| formula | symmetry | theory | remark | directional harmonic mean hole mass ⟨1/mh*⟩⁻¹ [m0] |
|---|---|---|---|---|
| zirconium orthosilicate | I-4m2 | PBEsol | doubtful | 5.807 |